1. HgF2 (space group Fm-3m): DFT-HSE06 calculated min. direct gap 2.90 eV
2. tetragonal SnLi₂Ge₂ (space group P4/mbm, #127): DFT-r2SCAN enthalpy of formation -0.15 eV atom⁻¹
3. triclinic Hg₄H₂ClF₂ (space group P1̄, #2): r2SCAN+rVV10 average volume per atom 19.5 Å³ per atom
4. monoclinic Nb₂Ca₂O₇ (space group Cc, #9): DFT-HSE06 clamped-ion dielectric permittivity ε(∞) 4.40, frequency of the softest optical mode at the Brillouin-zone center 60 cm⁻¹, frequency of the highest optical mode at the Γ point (LO–TO splitting included) 904 cm⁻¹, lattice contribution to the static permittivity 78.5, mean polar phonon frequency 112 cm⁻¹